MgZnGeO4 [Imma], +2% uniaxial strain along [100] by HSE06@PBE => calculated smallest valence-to-conduction band gap at the same k-point 3.816 eV